Relaxed structures from a DFT study of an adatom of Si on free-standing monolayer phosphorene

They can include metastable forms and reference structures, such as a clean host or a free molecule. Learned potentials proposed many of the starting structures, and made any amorphous part.

A slab (P144Si, charge +1, net moment 1 μB), relaxed in r2SCAN+rVV10:
145
Lattice="19.7268 0 0 0 27.5215 0 0 0 18" pbc="T T F"
P 1.65 25.656 7.142
P 19.705 27.072 7.133
P 1.679 2.77 7.338
P 4.946 25.641 7.321
P 18.054 25.608 7.3
P 3.305 27.12 7.272
P 6.594 27.117 7.325
P 16.416 27.088 7.33
P 4.953 2.748 7.351
P 8.246 2.726 7.382
P 11.535 2.703 7.42
P 3.325 4.24 7.376
P 6.609 4.208 7.399
P 9.9 4.187 7.427
P 19.721 4.187 7.434
P 18.031 20.984 7.444
P 13.116 22.495 7.439
P 16.405 22.475 7.418
P 19.677 22.451 7.395
P 8.226 25.632 7.377
P 11.499 25.627 7.387
P 14.768 25.613 7.355
P 9.866 27.107 7.372
P 13.14 27.102 7.381
P 14.821 2.673 7.462
P 18.13 2.665 7.479
P 16.479 4.121 7.503
P 13.191 4.161 7.464
P 1.649 7.309 7.487
P 4.945 7.311 7.476
P 8.235 7.3 7.483
P 11.525 7.289 7.503
P 14.812 7.284 7.516
P 18.087 7.295 7.512
P -0.002 8.77 7.512
P 3.296 8.777 7.498
P 6.593 8.776 7.5
P 9.883 8.764 7.512
P 13.169 8.755 7.527
P 16.444 8.762 7.528
P 1.638 11.886 7.544
P 4.929 11.886 7.541
P 8.217 11.885 7.545
P 18.061 16.458 7.55
P 9.838 17.943 7.549
P 13.127 17.932 7.544
P 16.413 17.923 7.541
P 19.707 17.926 7.544
P 1.635 21.035 7.487
P 11.465 21.033 7.484
P 14.752 21.014 7.467
P 4.879 21.102 7.544
P 8.172 21.058 7.505
P 6.542 22.546 7.491
P 9.829 22.515 7.46
P 3.227 22.558 7.515
P 11.503 11.883 7.551
P 14.787 11.883 7.557
P 18.075 11.884 7.552
P 3.282 13.354 7.553
P 6.573 13.355 7.554
P 9.859 13.354 7.557
P 13.144 13.354 7.562
P 16.43 13.353 7.561
P 19.718 13.353 7.556
P 1.63 16.464 7.552
P 4.914 16.471 7.558
P 8.193 16.478 7.559
P 11.479 16.469 7.557
P 14.767 16.457 7.554
P 3.27 17.937 7.556
P 6.548 17.948 7.554
P 0.124 0.36 9.217
P 1.516 24.878 9.24
P 3.291 0.383 9.384
P 6.581 0.41 9.419
P 1.701 1.901 9.401
P 4.937 1.871 9.423
P 18.072 24.854 9.424
P 16.438 0.295 9.454
P 9.861 0.399 9.467
P 13.149 0.362 9.491
P 14.821 1.807 9.533
P 8.224 1.876 9.46
P 11.52 1.854 9.499
P 0.027 4.975 9.537
P 3.309 4.98 9.496
P 6.59 4.971 9.512
P 9.877 4.963 9.535
P 4.952 6.448 9.549
P 19.665 23.338 9.451
P 9.837 23.382 9.531
P 13.132 23.36 9.511
P 16.422 23.365 9.483
P 11.495 24.839 9.493
P 14.777 24.827 9.46
P 4.928 24.944 9.457
P 8.211 24.877 9.496
P 18.119 1.727 9.557
P 13.17 4.957 9.565
P 16.466 4.959 9.589
P 1.666 6.448 9.559
P 8.236 6.438 9.557
P 11.524 6.43 9.579
P 14.815 6.425 9.594
P 18.104 6.437 9.59
P 0.003 9.572 9.609
P 3.292 9.569 9.599
P 6.58 9.567 9.601
P 9.867 9.565 9.611
P 13.155 9.566 9.622
P 16.441 9.572 9.623
P 1.648 11.04 9.624
P 4.936 11.038 9.62
P 8.223 11.038 9.625
P 11.509 11.036 9.633
P 14.795 11.041 9.639
P 18.085 11.041 9.634
P 3.277 14.173 9.644
P 6.564 14.173 9.646
P 9.847 14.178 9.648
P 19.714 14.174 9.646
P 1.632 15.643 9.642
P 4.919 15.643 9.646
P 8.202 15.649 9.648
P 11.49 15.65 9.649
P 14.778 15.647 9.648
P 18.069 15.645 9.643
P 3.259 18.788 9.636
P 6.545 18.8 9.635
P 9.832 18.794 9.628
P 13.121 18.786 9.621
P 16.407 18.779 9.617
P 19.696 18.778 9.62
P 18.052 20.247 9.565
P 1.61 20.251 9.591
P 4.896 20.268 9.631
P 8.188 20.27 9.608
P 11.479 20.262 9.594
P 14.767 20.254 9.582
P 6.541 23.432 9.553
P 3.25 23.514 9.585
P 13.133 14.176 9.652
P 16.424 14.176 9.65
Si 0.816 26.387 10.867

A slab (P144Si), relaxed in HSE06:
145
Lattice="19.7035 0 0 0 27.4992 0 0 0 18" pbc="T T F"
P 18.16 25.501 7.214
P 0.118 26.94 7.285
P 1.774 25.48 7.394
P 11.456 2.818 7.504
P 14.673 2.996 7.479
P 16.403 4.348 7.47
P 12.984 4.411 7.481
P 0.079 22.422 7.532
P 3.362 22.444 7.542
P 6.645 22.461 7.548
P 14.814 25.543 7.458
P 5.049 25.574 7.488
P 8.325 25.627 7.527
P 3.373 27.008 7.474
P 6.663 27.078 7.526
P 9.95 27.12 7.55
P 13.292 27.142 7.544
P 8.152 2.723 7.592
P 6.461 4.147 7.64
P 9.762 4.226 7.575
P 8.126 7.316 7.609
P 11.395 7.379 7.559
P 14.703 7.362 7.589
P 6.466 8.755 7.646
P 9.738 8.828 7.598
P 13.059 8.837 7.577
P 16.394 8.782 7.619
P 4.895 11.876 7.648
P 8.173 11.888 7.637
P 11.461 11.89 7.624
P 14.756 11.884 7.627
P 18.044 11.876 7.644
P 16.406 13.347 7.64
P 6.532 13.353 7.648
P 9.819 13.357 7.637
P 13.113 13.353 7.633
P 1.665 16.439 7.64
P 4.95 16.44 7.641
P 8.231 16.439 7.639
P 11.517 16.445 7.64
P 14.797 16.44 7.64
P 18.08 16.44 7.639
P 0.023 17.905 7.631
P 3.31 17.906 7.631
P 6.594 17.91 7.63
P 9.874 17.909 7.632
P 13.162 17.913 7.634
P 16.44 17.908 7.636
P 1.726 20.962 7.57
P 5.007 20.985 7.584
P 8.29 21.001 7.585
P 11.551 20.986 7.583
P 14.844 21.026 7.612
P 18.112 20.984 7.578
P 9.929 22.475 7.555
P 13.182 22.47 7.573
P 16.497 22.484 7.589
P 11.623 25.692 7.58
P 16.529 26.931 7.592
P 4.832 2.656 7.658
P 3.13 4.07 7.747
P 1.566 7.245 7.694
P 4.845 7.261 7.673
P 18.031 7.299 7.668
P 3.203 8.717 7.68
P 19.673 8.759 7.664
P 1.622 11.873 7.657
P 3.26 13.346 7.653
P 19.688 13.343 7.652
P 1.512 2.565 7.847
P 17.75 2.624 7.894
P 19.513 3.966 7.923
P 19.532 0.401 9.252
P 18.224 24.757 9.312
P 1.736 24.79 9.508
P 3.364 0.177 9.605
P 6.642 0.354 9.624
P 9.952 0.457 9.614
P 13.365 0.595 9.598
P 11.585 1.945 9.567
P 14.679 2.407 9.608
P 13.015 5.107 9.601
P 16.299 5.098 9.568
P 11.382 6.569 9.634
P 0.129 23.285 9.592
P 3.376 23.319 9.599
P 6.664 23.318 9.608
P 9.945 23.343 9.618
P 13.197 23.307 9.636
P 16.5 23.381 9.648
P 5.023 24.781 9.577
P 8.298 24.799 9.602
P 11.587 24.815 9.643
P 14.812 24.805 9.556
P 4.92 1.737 9.69
P 8.245 1.872 9.651
P 6.503 4.976 9.713
P 9.792 5.043 9.656
P 4.846 6.427 9.748
P 8.124 6.472 9.68
P 14.666 6.564 9.66
P 3.235 9.579 9.745
P 6.516 9.586 9.721
P 9.791 9.601 9.691
P 13.08 9.599 9.673
P 16.374 9.589 9.7
P 19.665 9.591 9.735
P 1.605 11.058 9.737
P 4.875 11.05 9.725
P 8.15 11.067 9.713
P 11.44 11.067 9.698
P 14.733 11.059 9.699
P 18.02 11.056 9.72
P -0.001 14.164 9.728
P 3.283 14.168 9.731
P 6.562 14.166 9.728
P 9.848 14.164 9.719
P 13.133 14.157 9.717
P 16.419 14.159 9.72
P 1.642 15.635 9.723
P 4.926 15.639 9.725
P 8.208 15.634 9.722
P 11.496 15.63 9.719
P 14.777 15.626 9.719
P 18.061 15.63 9.72
P 0.044 18.741 9.7
P 3.335 18.741 9.703
P 6.619 18.746 9.701
P 9.894 18.742 9.704
P 16.461 18.745 9.707
P 13.178 18.751 9.705
P 1.693 20.207 9.669
P 4.978 20.214 9.68
P 8.261 20.218 9.68
P 11.534 20.215 9.679
P 14.824 20.219 9.695
P 18.108 20.21 9.671
P 1.625 1.514 9.816
P 3.198 4.954 9.794
P 1.557 6.431 9.783
P 17.974 6.51 9.757
P 16.511 27.299 9.782
P 16.866 1.957 9.897
P 19.583 4.993 9.895
Si 18.457 26.549 10.786

A slab (P144Si), relaxed in HSE06:
145
Lattice="19.7035 0 0 0 27.4992 0 0 0 18" pbc="T T F"
P 1.665 25.659 7.246
P 0.02 27.104 7.183
P 3.323 27.118 7.345
P 8.269 2.729 7.449
P 1.714 2.787 7.424
P 4.977 2.76 7.419
P 3.356 4.258 7.446
P 14.683 20.862 7.364
P 11.425 20.986 7.441
P 18.013 20.953 7.428
P 13.101 22.408 7.371
P 16.324 22.365 7.364
P 9.804 22.481 7.437
P 4.965 25.646 7.382
P 8.25 25.629 7.405
P 11.532 25.615 7.399
P 14.819 25.576 7.427
P 6.619 27.113 7.377
P 9.899 27.095 7.415
P 13.191 27.067 7.444
P 16.446 27.064 7.446
P 11.553 2.699 7.488
P 14.833 2.671 7.54
P 18.136 2.682 7.534
P 0.028 4.202 7.498
P 6.635 4.211 7.472
P 9.922 4.185 7.497
P 13.204 4.157 7.531
P 1.665 7.302 7.542
P 4.957 7.305 7.535
P 8.24 7.295 7.54
P 3.308 8.769 7.548
P 8.157 16.446 7.546
P 11.44 16.415 7.528
P 14.74 16.428 7.52
P 18.037 16.448 7.532
P 3.246 17.933 7.547
P 6.522 17.926 7.541
P 9.807 17.899 7.514
P 13.082 17.885 7.496
P 16.381 17.904 7.504
P 19.677 17.921 7.532
P 8.134 21.042 7.49
P 6.517 22.541 7.509
P 19.571 22.522 7.497
P 16.479 4.131 7.562
P 11.525 7.283 7.554
P 14.808 7.278 7.563
P 18.082 7.288 7.561
P 13.167 8.748 7.566
P 0.015 8.762 7.556
P 6.601 8.769 7.55
P 9.885 8.757 7.558
P 16.439 8.755 7.566
P 1.636 11.868 7.567
P 4.92 11.865 7.567
P 8.202 11.862 7.567
P 11.487 11.864 7.566
P 14.772 11.866 7.566
P 18.056 11.868 7.567
P 3.278 13.335 7.565
P 6.56 13.333 7.564
P 9.842 13.33 7.562
P 13.127 13.333 7.557
P 16.412 13.336 7.556
P 19.697 13.337 7.56
P 1.616 16.455 7.55
P 4.883 16.46 7.557
P 1.576 21.126 7.563
P 4.837 21.119 7.566
P 3.209 22.602 7.6
P 18.121 25.643 7.568
P 0.164 0.414 9.246
P 1.504 24.874 9.331
P 3.327 0.406 9.44
P 16.442 23.176 9.391
P 13.156 23.271 9.438
P 13.173 0.345 9.543
P 16.457 0.32 9.533
P 6.611 0.414 9.462
P 9.889 0.385 9.505
P 11.545 1.837 9.55
P 1.749 1.938 9.483
P 4.97 1.877 9.474
P 8.259 1.87 9.509
P 11.452 20.214 9.538
P 14.714 20.216 9.493
P 17.999 20.232 9.539
P 9.85 23.337 9.497
P 14.851 24.66 9.464
P 8.241 24.842 9.498
P 11.534 24.756 9.459
P 4.964 24.946 9.5
P 14.823 1.815 9.603
P 18.136 1.766 9.593
P 0.048 4.984 9.588
P 3.332 4.991 9.553
P 6.608 4.978 9.57
P 9.891 4.969 9.589
P 13.175 4.964 9.615
P 16.467 4.968 9.634
P 8.252 6.444 9.606
P 11.533 6.437 9.622
P 14.817 6.432 9.634
P 18.102 6.446 9.631
P 1.686 6.456 9.607
P 4.974 6.458 9.6
P 0.008 9.576 9.636
P 3.293 9.572 9.632
P 6.58 9.57 9.634
P 9.864 9.57 9.639
P 13.149 9.573 9.644
P 16.429 9.578 9.643
P 1.651 11.043 9.642
P 4.936 11.039 9.642
P 8.22 11.04 9.644
P 11.504 11.041 9.644
P 14.785 11.047 9.645
P 18.07 11.047 9.644
P 3.262 14.166 9.638
P 6.543 14.166 9.637
P 9.824 14.161 9.635
P 13.114 14.169 9.628
P 16.398 14.175 9.626
P 19.681 14.173 9.631
P 1.622 15.638 9.629
P 4.901 15.636 9.634
P 8.183 15.634 9.628
P 11.463 15.632 9.617
P 14.753 15.643 9.61
P 18.039 15.645 9.617
P 13.084 18.733 9.559
P 3.227 18.787 9.614
P 6.517 18.781 9.606
P 9.803 18.757 9.577
P 16.363 18.754 9.566
P 19.647 18.767 9.599
P 1.576 20.248 9.62
P 8.168 20.238 9.574
P 4.873 20.252 9.624
P 19.592 23.349 9.571
P 6.558 23.418 9.56
P 3.269 23.544 9.649
P 18.22 25.072 9.724
Si 0.406 26.263 10.817

A slab (P144Si, charge -1, net moment 1 μB), relaxed in r2SCAN+rVV10:
145
Lattice="19.7268 0 0 0 27.5215 0 0 0 18" pbc="T T F"
P 0.02 27.114 7.195
P 1.637 11.881 7.345
P 4.923 11.877 7.344
P 8.21 11.875 7.344
P 11.503 11.877 7.343
P 14.793 11.88 7.343
P 18.078 11.882 7.344
P 3.281 13.349 7.336
P 6.566 13.346 7.335
P 9.854 13.343 7.334
P 13.146 13.348 7.33
P 16.435 13.352 7.33
P 19.721 13.352 7.334
P 11.477 16.436 7.317
P 1.624 16.484 7.338
P 4.905 16.474 7.334
P 8.189 16.457 7.326
P 14.78 16.462 7.318
P 18.073 16.483 7.332
P 6.551 17.938 7.332
P 9.839 17.916 7.312
P 13.119 17.915 7.309
P 16.42 17.944 7.322
P 3.267 17.953 7.337
P 19.712 17.959 7.346
P 14.738 20.926 7.252
P 11.477 21.027 7.304
P 18.065 21.046 7.344
P 8.181 21.053 7.323
P 6.544 22.528 7.344
P 9.842 22.506 7.309
P 13.144 22.461 7.281
P 16.368 22.452 7.322
P 1.657 25.664 7.307
P 8.243 25.662 7.332
P 11.54 25.654 7.328
P 6.6 27.137 7.343
P 9.895 27.127 7.349
P 4.953 2.737 7.366
P 8.247 2.719 7.37
P 11.536 2.707 7.382
P 14.829 2.705 7.401
P 18.099 2.736 7.389
P 1.68 2.758 7.371
P 0.014 4.206 7.37
P 3.328 4.229 7.356
P 6.607 4.196 7.373
P 9.895 4.183 7.378
P 13.182 4.173 7.389
P 16.447 4.204 7.383
P 1.653 7.297 7.374
P 4.946 7.301 7.369
P 8.231 7.298 7.369
P 11.52 7.296 7.372
P 14.805 7.292 7.377
P 18.087 7.298 7.375
P 0.006 8.764 7.361
P 3.297 8.766 7.361
P 6.589 8.771 7.361
P 9.876 8.766 7.364
P 13.162 8.766 7.365
P 16.443 8.767 7.363
P 1.591 21.141 7.41
P 4.898 21.056 7.353
P 3.273 22.563 7.422
P 14.839 25.619 7.39
P 4.95 25.668 7.352
P 3.301 27.131 7.365
P 13.203 27.106 7.371
P 16.481 27.09 7.416
P 19.648 22.594 7.458
P 18.146 25.654 7.559
P 0.1 0.447 9.264
P 6.596 0.423 9.436
P 9.888 0.406 9.446
P 4.949 1.888 9.449
P 0.001 9.6 9.446
P 3.288 9.599 9.446
P 6.578 9.6 9.446
P 9.867 9.602 9.447
P 13.153 9.604 9.448
P 16.441 9.603 9.448
P 1.644 11.069 9.44
P 4.932 11.068 9.439
P 8.221 11.07 9.439
P 11.509 11.074 9.439
P 14.796 11.073 9.44
P 18.085 11.071 9.439
P 3.272 14.179 9.423
P 6.558 14.175 9.421
P 9.846 14.164 9.422
P 13.14 14.177 9.416
P 16.428 14.185 9.417
P 19.714 14.185 9.422
P 4.915 15.647 9.422
P 8.205 15.639 9.417
P 11.487 15.638 9.412
P 1.631 15.651 9.425
P 14.781 15.651 9.411
P 18.07 15.655 9.42
P 9.838 18.747 9.397
P 13.121 18.732 9.396
P 3.255 18.775 9.429
P 6.553 18.756 9.421
P 16.41 18.76 9.411
P 19.699 18.771 9.442
P 4.91 20.23 9.435
P 8.199 20.22 9.408
P 11.485 20.208 9.395
P 14.754 20.217 9.37
P 18.049 20.238 9.436
P 16.459 23.234 9.367
P 9.869 23.337 9.391
P 13.173 23.299 9.373
P 6.574 23.368 9.429
P 14.855 24.702 9.436
P 8.237 24.814 9.411
P 11.539 24.771 9.388
P 1.575 24.88 9.413
P 4.957 24.861 9.444
P 3.29 0.418 9.462
P 13.187 0.398 9.465
P 16.479 0.397 9.49
P 8.247 1.883 9.452
P 11.539 1.869 9.465
P 14.83 1.876 9.491
P 18.121 1.882 9.478
P 1.706 1.969 9.465
P 0.019 5.012 9.463
P 3.309 5.019 9.454
P 6.594 5.014 9.463
P 9.882 5.009 9.465
P 13.169 5.008 9.474
P 16.458 5.013 9.474
P 1.661 6.487 9.466
P 4.953 6.488 9.461
P 8.239 6.482 9.461
P 11.525 6.478 9.464
P 14.809 6.482 9.472
P 18.102 6.483 9.468
P 1.613 20.248 9.471
P 3.304 23.416 9.5
P 19.704 23.348 9.572
P 18.297 25.088 9.728
Si 0.365 26.351 10.805

A slab (P144Si, charge -1, net moment 1 μB), relaxed in r2SCAN+rVV10:
145
Lattice="19.7268 0 0 0 27.5215 0 0 0 18" pbc="T T F"
P 0.014 27.116 7.196
P 11.471 16.432 7.338
P 8.184 16.452 7.345
P 14.773 16.458 7.339
P 6.545 17.933 7.345
P 9.833 17.911 7.327
P 13.112 17.911 7.326
P 16.412 17.94 7.338
P 14.731 20.92 7.261
P 11.471 21.024 7.314
P 8.176 21.051 7.329
P 16.361 22.447 7.329
P 6.538 22.526 7.347
P 9.837 22.504 7.314
P 13.139 22.457 7.289
P 1.652 25.666 7.299
P 4.944 25.669 7.349
P 8.239 25.659 7.333
P 11.536 25.652 7.331
P 6.596 27.136 7.342
P 4.951 2.74 7.368
P 8.244 2.72 7.373
P 11.532 2.706 7.388
P 14.824 2.704 7.408
P 18.094 2.737 7.395
P 1.676 2.762 7.373
P 0.009 4.209 7.378
P 3.325 4.232 7.362
P 6.605 4.198 7.379
P 9.893 4.183 7.386
P 13.178 4.173 7.399
P 16.441 4.205 7.393
P 1.647 7.299 7.39
P 4.941 7.303 7.385
P 8.227 7.299 7.386
P 11.516 7.297 7.39
P 14.8 7.292 7.396
P 18.081 7.299 7.392
P -0.001 8.765 7.382
P 3.292 8.768 7.381
P 6.585 8.773 7.381
P 9.872 8.767 7.385
P 13.157 8.767 7.387
P 16.437 8.768 7.385
P 1.63 11.879 7.369
P 4.916 11.875 7.368
P 8.204 11.873 7.368
P 11.497 11.874 7.368
P 14.786 11.878 7.369
P 18.071 11.88 7.369
P 3.273 13.347 7.359
P 6.56 13.344 7.358
P 9.848 13.341 7.359
P 13.139 13.346 7.356
P 19.713 13.35 7.358
P 16.428 13.35 7.356
P 1.617 16.48 7.356
P 4.898 16.469 7.351
P 18.065 16.478 7.351
P 3.26 17.948 7.351
P 19.705 17.954 7.361
P 18.056 21.041 7.353
P 1.584 21.136 7.415
P 4.892 21.053 7.358
P 3.266 22.559 7.423
P 14.834 25.616 7.396
P 3.296 27.133 7.362
P 9.891 27.124 7.35
P 13.199 27.104 7.375
P 16.475 27.087 7.421
P 19.64 22.589 7.461
P 18.143 25.654 7.567
P 0.099 0.448 9.265
P 6.592 0.422 9.435
P 9.884 0.402 9.448
P 4.946 1.886 9.45
P 3.265 14.179 9.445
P 6.551 14.175 9.444
P 9.839 14.163 9.445
P 13.133 14.176 9.441
P 16.421 14.184 9.441
P 19.707 14.184 9.444
P 4.908 15.647 9.441
P 8.198 15.638 9.437
P 11.48 15.637 9.434
P 1.624 15.651 9.444
P 14.774 15.651 9.434
P 18.063 15.655 9.441
P 9.831 18.748 9.411
P 13.114 18.732 9.411
P 3.249 18.776 9.44
P 6.546 18.758 9.432
P 16.403 18.76 9.426
P 4.904 20.232 9.441
P 8.193 20.222 9.416
P 11.477 20.209 9.406
P 14.746 20.217 9.382
P 18.043 20.238 9.446
P 16.458 23.232 9.372
P 9.862 23.336 9.394
P 13.169 23.298 9.38
P 6.568 23.368 9.43
P 14.852 24.699 9.442
P 8.231 24.814 9.412
P 11.533 24.77 9.392
P 1.572 24.877 9.403
P 4.952 24.864 9.442
P 3.287 0.417 9.46
P 13.182 0.394 9.47
P 16.475 0.395 9.493
P 8.244 1.88 9.454
P 11.534 1.865 9.47
P 14.825 1.874 9.497
P 18.117 1.88 9.482
P 1.704 1.97 9.466
P 0.015 5.008 9.473
P 3.305 5.016 9.463
P 6.59 5.009 9.472
P 9.878 5.005 9.476
P 13.165 5.003 9.486
P 16.452 5.008 9.486
P 1.656 6.483 9.48
P 4.949 6.484 9.475
P 8.235 6.477 9.475
P 11.521 6.474 9.48
P 14.804 6.477 9.488
P 18.096 6.478 9.484
P 3.282 9.596 9.468
P 6.572 9.597 9.468
P 9.862 9.599 9.47
P 13.148 9.6 9.472
P 16.434 9.6 9.471
P 19.722 9.597 9.469
P 1.638 11.066 9.464
P 4.925 11.065 9.463
P 8.215 11.067 9.464
P 11.503 11.071 9.464
P 14.79 11.071 9.466
P 18.079 11.068 9.464
P 19.694 18.772 9.454
P 1.608 20.249 9.478
P 3.299 23.418 9.5
P 19.7 23.348 9.573
P 18.3 25.092 9.736
Si 0.379 26.35 10.804

A slab (P144Si, charge -1, net moment 3 μB), relaxed in r2SCAN+rVV10:
145
Lattice="19.7268 0 0 0 27.5215 0 0 0 18" pbc="T T F"
P 0.014 27.089 7.168
P 1.657 2.74 7.346
P 18.088 2.743 7.341
P 0.01 4.205 7.348
P 3.31 4.202 7.347
P 16.436 4.207 7.348
P 3.299 27.1 7.349
P 16.449 27.104 7.343
P 4.936 2.71 7.359
P 8.23 2.706 7.355
P 11.518 2.708 7.355
P 14.812 2.715 7.359
P 6.585 4.175 7.362
P 9.873 4.178 7.357
P 13.162 4.179 7.363
P 1.655 7.31 7.387
P 4.943 7.307 7.386
P 8.229 7.304 7.386
P 11.519 7.304 7.388
P 14.805 7.307 7.389
P 18.092 7.311 7.389
P 0.011 8.778 7.4
P 3.301 8.777 7.4
P 6.588 8.776 7.402
P 9.874 8.772 7.403
P 13.161 8.777 7.403
P 16.447 8.778 7.402
P 1.655 11.895 7.44
P 4.942 11.894 7.441
P 8.231 11.893 7.441
P 11.518 11.892 7.441
P 14.807 11.894 7.441
P 18.095 11.895 7.441
P 6.582 22.503 7.446
P 9.874 22.511 7.44
P 13.168 22.504 7.441
P 1.646 25.64 7.357
P 4.94 25.624 7.379
P 8.231 25.628 7.381
P 11.518 25.629 7.377
P 14.809 25.627 7.371
P 18.104 25.645 7.357
P 6.585 27.097 7.361
P 9.874 27.101 7.364
P 13.164 27.1 7.355
P 0.011 13.363 7.458
P 3.299 13.363 7.458
P 6.587 13.361 7.458
P 9.875 13.361 7.458
P 13.163 13.361 7.457
P 16.451 13.363 7.458
P 1.656 16.476 7.484
P 4.943 16.473 7.484
P 8.231 16.468 7.482
P 11.518 16.468 7.48
P 14.808 16.471 7.48
P 18.096 16.476 7.483
P 0.013 17.944 7.494
P 3.3 17.944 7.493
P 6.588 17.939 7.489
P 9.875 17.937 7.483
P 13.162 17.937 7.484
P 16.45 17.943 7.489
P 1.665 21.042 7.473
P 4.945 21.026 7.462
P 8.229 21.042 7.464
P 11.521 21.043 7.46
P 14.806 21.028 7.455
P 18.087 21.041 7.466
P 0.013 22.506 7.462
P 3.303 22.515 7.482
P 16.45 22.514 7.473
P 0.013 0.435 9.242
P 3.283 0.391 9.444
P 13.168 0.414 9.447
P 16.464 0.393 9.439
P 1.672 1.902 9.444
P 8.228 1.882 9.45
P 11.522 1.882 9.449
P 18.076 1.901 9.439
P 6.581 0.414 9.451
P 9.875 0.414 9.454
P 4.928 1.872 9.454
P 14.82 1.874 9.453
P 0.01 5 9.454
P 3.297 4.997 9.454
P 6.584 4.991 9.461
P 9.874 4.99 9.458
P 13.163 4.993 9.464
P 16.451 4.998 9.456
P 1.655 6.466 9.475
P 4.943 6.463 9.475
P 8.23 6.458 9.473
P 11.517 6.459 9.474
P 14.804 6.464 9.478
P 18.093 6.468 9.477
P 0.011 9.578 9.507
P 3.299 9.577 9.507
P 6.587 9.576 9.507
P 9.874 9.576 9.507
P 13.162 9.577 9.508
P 16.45 9.578 9.508
P 1.655 11.045 9.526
P 4.943 11.045 9.526
P 8.23 11.045 9.526
P 11.518 11.046 9.526
P 14.806 11.046 9.527
P 18.094 11.046 9.527
P 0.011 23.331 9.546
P 6.574 23.376 9.525
P 9.877 23.368 9.516
P 13.18 23.379 9.518
P 16.465 23.386 9.541
P 4.933 24.845 9.491
P 8.228 24.834 9.489
P 11.525 24.836 9.485
P 14.821 24.847 9.482
P 1.551 24.93 9.497
P 18.202 24.931 9.497
P 0.011 14.169 9.562
P 3.299 14.167 9.563
P 6.587 14.165 9.562
P 9.875 14.163 9.562
P 13.163 14.165 9.56
P 16.451 14.168 9.562
P 1.656 15.637 9.574
P 4.944 15.635 9.573
P 8.232 15.634 9.572
P 11.519 15.634 9.571
P 14.806 15.636 9.571
P 18.094 15.637 9.573
P 0.011 18.771 9.589
P 3.299 18.77 9.586
P 6.589 18.767 9.581
P 9.876 18.768 9.575
P 13.163 18.767 9.576
P 16.45 18.77 9.581
P 1.655 20.241 9.575
P 4.945 20.239 9.567
P 8.232 20.237 9.567
P 11.52 20.237 9.563
P 14.805 20.239 9.56
P 18.094 20.241 9.57
P 3.292 23.381 9.552
Si 0.023 26.361 10.832

A slab (P144Si, charge -2), relaxed in HSE06:
145
Lattice="19.7035 0 0 0 27.4992 0 0 0 18" pbc="T T F"
P 9.865 17.873 7.148
P 4.952 20.904 7.147
P 14.78 20.904 7.146
P 1.659 7.286 7.235
P 4.944 7.286 7.233
P 8.223 7.287 7.231
P 11.507 7.287 7.231
P 14.786 7.287 7.233
P 18.071 7.286 7.236
P 0.013 8.752 7.213
P 3.301 8.755 7.213
P 6.584 8.759 7.213
P 9.865 8.756 7.214
P 13.146 8.759 7.213
P 16.429 8.755 7.213
P 1.652 11.872 7.185
P 4.932 11.867 7.181
P 8.218 11.86 7.178
P 11.511 11.86 7.178
P 14.797 11.866 7.181
P 18.078 11.872 7.185
P 0.013 13.344 7.174
P 3.293 13.34 7.17
P 6.577 13.332 7.166
P 9.865 13.325 7.168
P 13.153 13.332 7.165
P 16.436 13.34 7.17
P 8.22 16.408 7.161
P 11.51 16.408 7.161
P 1.643 16.488 7.193
P 4.921 16.459 7.172
P 14.809 16.459 7.172
P 18.088 16.488 7.193
P 3.29 17.95 7.195
P 6.589 17.899 7.165
P 13.142 17.899 7.164
P 16.44 17.949 7.194
P 0.013 17.971 7.225
P 8.218 20.993 7.169
P 11.513 20.993 7.168
P 6.555 22.429 7.171
P 13.177 22.429 7.17
P 9.866 22.457 7.169
P 8.211 25.639 7.247
P 11.52 25.639 7.246
P 0.015 27.067 7.192
P 4.936 2.713 7.301
P 8.223 2.698 7.291
P 11.507 2.699 7.29
P 14.795 2.714 7.301
P 1.669 2.753 7.281
P 18.063 2.753 7.279
P 0.014 4.214 7.256
P 3.323 4.215 7.26
P 6.587 4.172 7.28
P 9.865 4.167 7.277
P 13.144 4.172 7.28
P 16.409 4.215 7.259
P 1.6 21.126 7.317
P 18.133 21.125 7.316
P 3.348 22.46 7.277
P 16.385 22.459 7.274
P 4.908 25.617 7.345
P 14.824 25.618 7.342
P 6.551 27.09 7.307
P 9.865 27.1 7.28
P 13.18 27.09 7.306
P 3.266 27.081 7.381
P 16.466 27.082 7.379
P 0.014 22.673 7.522
P 1.627 25.631 7.562
P 18.105 25.631 7.558
P 0.014 0.496 9.201
P 9.865 14.132 9.246
P 0.013 14.172 9.25
P 3.293 14.166 9.245
P 6.574 14.154 9.241
P 13.156 14.154 9.241
P 16.436 14.167 9.245
P 4.938 15.63 9.246
P 8.227 15.607 9.241
P 11.503 15.607 9.241
P 14.792 15.63 9.245
P 6.587 18.695 9.244
P 9.866 18.695 9.223
P 13.144 18.696 9.243
P 4.961 20.186 9.245
P 8.228 20.161 9.241
P 11.503 20.161 9.24
P 14.77 20.186 9.244
P 9.866 23.273 9.241
P 0.014 5.023 9.332
P 3.302 5.027 9.335
P 6.584 5.023 9.344
P 9.865 5.022 9.34
P 13.147 5.023 9.344
P 16.429 5.026 9.334
P 1.657 6.494 9.322
P 4.945 6.496 9.321
P 8.225 6.491 9.318
P 11.505 6.491 9.318
P 14.785 6.496 9.321
P 18.073 6.494 9.322
P 0.013 9.596 9.28
P 3.297 9.598 9.28
P 6.581 9.6 9.28
P 9.865 9.601 9.28
P 13.149 9.6 9.28
P 16.432 9.598 9.281
P 1.654 11.065 9.268
P 4.938 11.067 9.266
P 8.222 11.069 9.265
P 11.508 11.069 9.265
P 14.792 11.067 9.267
P 18.075 11.065 9.268
P 1.656 15.639 9.26
P 18.074 15.639 9.26
P 3.296 18.744 9.28
P 16.435 18.744 9.279
P 0.013 18.757 9.32
P 3.287 23.221 9.315
P 16.448 23.224 9.311
P 6.562 23.258 9.256
P 13.172 23.258 9.254
P 8.21 24.714 9.276
P 11.523 24.713 9.275
P 3.274 0.45 9.427
P 6.571 0.419 9.38
P 9.865 0.406 9.362
P 13.16 0.42 9.378
P 16.459 0.449 9.425
P 4.939 1.906 9.388
P 8.224 1.877 9.368
P 11.507 1.878 9.367
P 14.793 1.905 9.387
P 1.673 1.979 9.371
P 18.059 1.979 9.369
P 1.663 20.226 9.356
P 18.068 20.226 9.355
P 4.905 24.678 9.37
P 14.828 24.68 9.367
P 0.013 23.444 9.638
P 1.547 25.099 9.718
P 18.181 25.096 9.714
Si 0.011 26.533 10.854
